LiNbO3-type zinc metatitanate, Cr-for-Ti substitution (Cr_Ti) by the study of a defect (r2SCAN, against HSE06's band edges) → ΔHf of the defect at EF = E_VBM + Eg/2 in its most favorable growth limit 0.37 eV
In2S3 [I41/amd], Mn on In's site by the study of a defect (r2SCAN, against HSE06's band edges) → ΔHf of the defect at EF = E_VBM + Eg/2 in its most favorable growth limit 0.29 eV, formation energy of the defect on its preferred site (Fermi level at midgap, most favourable chemical potentials) 0.27 eV
Al4Sb3As [P-43m], V on Al's site by the study of a defect in HSE06 (in r2SCAN+rVV10's lattice) → defect acceptor ionization energy EA − EV calculated with HSE06 0.89 eV, deepest defect energy level above the VBM or below the CBM, whichever is closer (DFT-HSE06) 0.55 eV
rhombohedral Bi2GeS4 [R-3m] by HSE06+D3 → formation energy per atom -0.33 eV/atom